First-principles data

r²SCAN+rVV10 run on ZrO₂(1̄11) (monoclinic phase, bare surface), ligand transfer O* + Hacac → O-H* + acac*, which hands acac to a top Zr atom (originally bonded to 6 O), periodic surface cell, 1.33 nm² in area finished: new O–Zr bond length in the product = 2.19 Å, new H–O bond length in the product = 0.96 Å